Simulation summary

Compound; Case; Method; Remark; Result
bare tetragonal SrTiO3(001), TiO2-ended; ordered monolayer of the amine C12H27N (R-NH2 → RNH2*, R = dodecyl), coverage 3.3 molecules nm⁻², 1 per surface cell; optB88-vdW on rev-vdW-DF2 geometries; "this kind of calculation missed its lab check; such changes were mostly too negative"; work function shift relative to the uncoated surface, from the vacuum potential step in the absence of band bending -2.25 eV
uncovered (0001) surface of the hexagonal phase of La2O3; ordered monolayer of the phosphonic acid C8H19O3P (R-PO(OH)2 → RPO3H* + H*, R = octyl, H* on a surface anion), coverage 4.99 molecules nm⁻², 2 per surface cell; rev-vdW-DF2; "this kind of calculation missed its lab check; such changes were mostly too negative; protons moved, so the layer isn't quite the equation's product; includes a rearrangement of the surface"; work function shift relative to the uncoated surface, from the vacuum potential step in the absence of band bending -0.13 eV
clean rutile SnO2(110) slab; ordered monolayer of the sulfonic acid C10H5F17O3S (R-SO3H → RSO3* + H*, R = 1H,1H,2H,2H-perfluorodecyl, H* on a surface anion), coverage 3.11 molecules nm⁻², 2 per surface cell; rev-vdW-DF2; "this kind of calculation missed its lab check; sensitive to the slab's thickness; such changes were mostly too negative"; work function shift relative to the uncoated surface, from the vacuum potential step in the absence of band bending 0.08 eV
bare monoclinic ZrO2(-111); ordered monolayer of the carboxylic acid C12H25NO2 (R-COOH → RCOO* + H*, R = 11-aminoundecyl, H* on a surface anion), 2.25 molecules per nm², 1 per cell; optB88-vdW on rev-vdW-DF2 geometries; "this kind of calculation missed its lab check; such changes were mostly too negative"; work function shift relative to the uncoated surface, from the vacuum potential step in the absence of band bending -0.68 eV
bare tetragonal W2N(001), of the β-Mo2N type; ordered monolayer of the phosphonic acid C12H27O3P (R-PO(OH)2 → RPO3H* + ½ H2, R = dodecyl), coverage 3.64 molecules nm⁻², 2 per surface cell; r2SCAN+rVV10 on rev-vdW-DF2 geometries; "this kind of calculation missed its lab check; such changes were mostly too negative"; WF shift vs. uncoated substrate -1.88 eV
bare Rh(111); ordered monolayer of the phosphonic acid C12H27O3P (R-PO(OH)2 → RPO3H* + ½ H2, R = dodecyl), 4.6 molecules per nm², 2 per cell; BEEF-vdW on rev-vdW-DF2 geometries; "this kind of calculation missed its lab check; such changes were mostly too negative"; WF shift vs. uncoated substrate -1.32 eV
bare α-Al2O3(1-102); ordered monolayer of the phosphonic acid C6H7O3P (R-PO(OH)2 → RPO3H* + H*, R = phenyl, H* on a surface anion), 4.11 molecules per nm², 2 per cell; optB88-vdW on rev-vdW-DF2 geometries; "this kind of calculation missed its lab check; such changes were mostly too negative; protons moved, so the layer isn't quite the equation's product"; work function shift relative to the uncoated surface, from the vacuum potential step in the absence of band bending -0.78 eV
bare Al(111); ordered monolayer of the carboxylic acid C19H38O2 (R-COOH → RCOO* + ½ H2, R = octadecyl), 4.84 molecules per nm², 1 per cell; r2SCAN+rVV10 on rev-vdW-DF2 geometries; "this kind of calculation missed its lab check; such changes were mostly too negative; a thicker slab binds a little more weakly"; WF shift vs. uncoated substrate -2.07 eV
pristine (111) facet of Pd; ordered monolayer of the amine C6H7N (R-NH2 → RNH2*, R = phenyl), coverage 3.81 molecules nm⁻², 2 per surface cell; r2SCAN+rVV10 on rev-vdW-DF2 geometries; "this kind of calculation missed its lab check; r2SCAN+rVV10's magnetism here may be an artefact; such changes were mostly too negative"; WF shift vs. uncoated substrate -2.15 eV
pristine RuAl(110); ordered monolayer of the carboxylic acid C13H26O2 (R-COOH → RCOO* + ½ H2, R = dodecyl), coverage 3.19 molecules nm⁻², 2 per surface cell; rev-vdW-DF2; "this kind of calculation missed its lab check; r2SCAN+rVV10's magnetism here may be an artefact; such changes were mostly too negative"; WF shift vs. uncoated substrate -1.08 eV
bare ZnO(10-10) in the wurtzite structure; ordered monolayer of the phosphonic acid C12H24F3O3P (R-PO(OH)2 → RPO3H* + H*, R = 12,12,12-trifluorododecyl, H* on a surface anion), coverage 2.98 molecules nm⁻², 1 per surface cell; rev-vdW-DF2; "this kind of calculation missed its lab check; such changes were mostly too negative"; work function shift relative to the uncoated surface, from the vacuum potential step in the absence of band bending 0.09 eV
bare Pt(111); ordered monolayer of the alkyne C8H6 (R-C≡CH → RCC* + ½ H2, R = phenyl), 4.28 molecules per nm², 2 per cell; r2SCAN+rVV10 on rev-vdW-DF2 geometries; "this kind of calculation missed its lab check; such changes were mostly too negative"; WF shift vs. uncoated substrate -2.61 eV
bare Nb(110); ordered monolayer of the phosphonic acid C8H19O3P (R-PO(OH)2 → RPO3H* + ½ H2, R = octyl), 5.21 molecules per nm², 2 per cell; optB88-vdW on rev-vdW-DF2 geometries; "this kind of calculation missed its lab check; such changes were mostly too negative; noisy by about 0.05 eV"; WF shift vs. uncoated substrate -2.49 eV
pristine (110) facet of Ta; ordered monolayer of the carboxylic acid C12H24O2 (R-COOH → RCOO* + ½ H2, R = undecyl), coverage 3.72 molecules nm⁻², 2 per surface cell; BEEF-vdW on rev-vdW-DF2 geometries; "this kind of calculation missed its lab check; such changes were mostly too negative; a carboxylate has bent over, and binds through its carbon too"; WF shift vs. uncoated substrate -1.18 eV
bare AlN(10-10); ordered monolayer of the carboxylic acid C9H18O2 (R-COOH → RCOO* + H*, R = octyl, H* on a surface anion), 4.32 molecules per nm², 2 per cell; BEEF-vdW on rev-vdW-DF2 geometries; "this kind of calculation missed its lab check; such changes were mostly too negative"; work function shift relative to the uncoated surface, from the vacuum potential step in the absence of band bending -0.40 eV
bare Cu(111); ordered monolayer of the phosphonic acid C10H6F17O3P (R-PO(OH)2 → RPO3H* + ½ H2, R = 1H,1H,2H,2H-perfluorodecyl), 2.6 molecules per nm², 1 per cell; BEEF-vdW on rev-vdW-DF2 geometries; "this kind of calculation missed its lab check; such changes were mostly too negative"; WF shift vs. uncoated substrate -0.02 eV
bare GaN(10-10); ordered monolayer of the phosphonic acid C11H23O3P (R-PO(OH)2 → RPO3H* + H*, R = undec-10-enyl, H* on a surface anion), 4.06 molecules per nm², 2 per cell; BEEF-vdW on rev-vdW-DF2 geometries; "this kind of calculation missed its lab check; such changes were mostly too negative; protons moved, so the layer isn't quite the equation's product"; work function shift relative to the uncoated surface, from the vacuum potential step in the absence of band bending 0.92 eV
pristine (111) facet of Au; ordered monolayer of the phosphonic acid C11H26NO3P (R-PO(OH)2 → RPO3H* + ½ H2, R = 11-aminoundecyl), coverage 3.92 molecules nm⁻², 2 per surface cell; r2SCAN+rVV10 on rev-vdW-DF2 geometries; "this kind of calculation missed its lab check; such changes were mostly too negative; without the herringbone reconstruction"; WF shift vs. uncoated substrate -1.66 eV
clean rutile TiO2(110) slab; ordered monolayer of the sulfonic acid C18H38O3S (R-SO3H → RSO3* + H*, R = octadecyl, H* on a surface anion), coverage 3.49 molecules nm⁻², 2 per surface cell; optB88-vdW on rev-vdW-DF2 geometries; "this kind of calculation missed its lab check; sensitive to the slab's thickness; such changes were mostly too negative"; work function shift relative to the uncoated surface, from the vacuum potential step in the absence of band bending -0.69 eV
pristine NiAl(110); ordered monolayer of the thiol C11H22S (R-SH → RS* + ½ H2, R = undec-10-enyl), coverage 4.33 molecules nm⁻², 1 per surface cell; BEEF-vdW on rev-vdW-DF2 geometries; "this kind of calculation missed its lab check; such changes were mostly too negative"; WF shift vs. uncoated substrate -0.88 eV
bare W(110); ordered monolayer of the carboxylic acid C12H24O2 (R-COOH → RCOO* + ½ H2, R = undecyl), 4.04 molecules per nm², 2 per cell; BEEF-vdW on rev-vdW-DF2 geometries; "this kind of calculation missed its lab check; such changes were mostly too negative; a carboxylate has bent over, and binds through its carbon too"; WF shift vs. uncoated substrate -1.44 eV
bare Ru(0001); ordered monolayer of the carboxylic acid C7H5F9O2 (R-COOH → RCOO* + ½ H2, R = 1H,1H,2H,2H-perfluorohexyl), 3.17 molecules per nm², 2 per cell; r2SCAN+rVV10 on rev-vdW-DF2 geometries; "this kind of calculation missed its lab check; such changes were mostly too negative"; WF shift vs. uncoated substrate 0.54 eV
α-quartz SiO2(10-10) with 7.6 vicinal silanols per nm²; ordered monolayer of the silanetriol C10H7F17O3Si (O-H* + R-Si(OH)3 → O-Si(OH)2R* + H2O, R = 1H,1H,2H,2H-perfluorodecyl), coverage 2.55 molecules nm⁻², 2 per surface cell; rev-vdW-DF2; "this kind of calculation missed its lab check; such changes were mostly too negative; the silanes aren't cross-linked"; work function shift relative to the uncoated surface, from the vacuum potential step in the absence of band bending 0.21 eV
bare WC(0001), ending in W; ordered monolayer of the carboxylic acid C19H38O2 (R-COOH → RCOO* + ½ H2, R = octadecyl), coverage 5.47 molecules nm⁻², 2 per surface cell; BEEF-vdW on rev-vdW-DF2 geometries; "this kind of calculation missed its lab check; such changes were mostly too negative; a carboxylate has bent over, and binds through its carbon too"; WF shift vs. uncoated substrate -1.11 eV